Calculated properties

AgTi2 (I4/mmm, #139), Zn on the Ti site (Zn_{Ti}), substituted fraction x = 1/18 / HSE06 hybrid DFT / substitution energy: 0.20 eV
PdTl2Cl3Br (Amm2, #38), Te on the Br site (Te_{Br}), substituted fraction x = 1/4 / r2SCAN meta-GGA / substitution energy: 1.89 eV
Y2CI2 (R-3m), N substituting for C, 1 in 7 / PET-MAD-S 1.6+D3(BJ) (machine-learned potential) / substitution energy: -2.68 eV
Zn2SSe (Pm), Sb substituting for S (site 1 of 3), 1 in 6 / r2SCAN meta-GGA / substitution energy: 3.03 eV
NiAs-type CuSn (P6_3/mmc), Re replacing Sn, site fraction 1/16 / DFT (PBEsol) (remark: doubtful) / substitution energy: 3.76 eV
AlGa4As2Sb3 (Cm, #8), Se on the Sb site (Se_{Sb}) (site 3 of 3), substituted fraction x = 1/9 / DFT (PBEsol) / substitution energy: -0.15 eV
HfLi2Cs2Se4 (C222, #21), Sr on the Cs site (Sr_{Cs}), substituted fraction x = 1/8 / DFT (PBEsol) / substitution energy: 0.91 eV
InYSe3 (P3m1, #156), Sb on the Se site (Sb_{Se}) (next to 1 In), substituted fraction x = 1/27 / rVV10 / substitution energy: 2.57 eV
L10 PtNi, Ru on the Ni site (Ru_{Ni}), substituted fraction x = 1/16 / DFT (PBEsol) / substitution energy: 0.38 eV
kesterite-type ZnCu2GeTe4, Al on the Ge site (Al_{Ge}), substituted fraction x = 1/5 / HSE06 hybrid DFT (remark: doubtful: it includes the strain energy of another functional's geometry) / substitution energy: -0.97 eV
Mg6Ir2Ag (P-3m1), Cd substituting for Mg (next to 4 Ir and 10 Mg), 1 in 24 / rev-vdW-DF2 (remark: doubtful: it includes the strain energy of another functional's geometry) / substitution energy: 0.15 eV
Ni2PtPdGe2 (P4mm, #99), Ga on the Ge site (Ga_{Ge}) (next to 4 Ni, 1 Pd and 4 Pt), substituted fraction x = 1/8 / TM (remark: doubtful: it includes the strain energy of another functional's geometry) / substitution energy: -0.21 eV
Ti6Ru5Ir (Immm), Mn substituting for Ti (next to 2 Ir and 6 Ru), 1 in 12 / r²SCAN+rVV10 (remark: doubtful: it includes the strain energy of another functional's geometry) / substitution energy: 0.85 eV
TiZr2Si2 (P4/mbm, #127), vanadium on the Ti site, substituted fraction x = 1/6 / r²SCAN-L (remark: doubtful: it includes the strain energy of another functional's geometry) / substitution energy: 0.48 eV
Mo3WSe7Te (P3m1, #156), In on the W site (In_{W}), substituted fraction x = 1/4 / PET-OMat-S+D3(BJ) (machine-learned potential) / substitution energy: 3.58 eV
BiCuSr (P4/nmm, #129), La on the Sr site (La_{Sr}), substituted fraction x = 1/8 / WC (remark: doubtful: it includes the strain energy of another functional's geometry) / substitution energy: 0.16 eV